Calculated properties

transition-state theory on RPBE//r²SCAN+rVV10 gives the reaction CH3* + H* → CH4(g) (recombinative desorption) at two bonded surface atoms (Ge-CH3 and Ge-H) on otherwise H-terminated Si(110) (1.25 nm² slab cell) (remark: r2SCAN+rVV10 missed its lab check on barriers) a log10 of the rate constant of crossing the barrier in s⁻¹ (from the start of the path, 400 °C) of -4.1, a log10 of the rate constant of crossing the barrier in s⁻¹ (from the start of the path, 600 °C) of 0.0, a log10 of the rate constant of crossing the barrier in s⁻¹ (from the start of the path, 800 °C) of 2.6 and a log10 of the rate constant of crossing the barrier in s⁻¹ (from the start of the path, 1000 °C) of 4.4.